compound  case  theory  remark  reverse activation barrier from the separately adsorbed products [eV]
the reaction SiH2I2* → SiHI2* + H* on Si-terminated Mo3Si(110) precovered with 5.9 I per nm²  1.35 nm² cell  RPBE//rev-vdW-DF2  the layer rearranges into a higher form than its reference, and a lower one may exist  0.30
the reaction RhF* → Rh* + F* on Rh(111) precovered with 11.9 Zn per nm²  1.01 nm² cell  r²SCAN+rVV10//rev-vdW-DF2  the same calculation in rev-vdW-DF2 missed its lab check on clean surfaces' barriers; the surface itself rearranges; the layer rearranges into a higher form than its reference, and a lower one may exist; the slab's lower magnetic state isn't used  0.06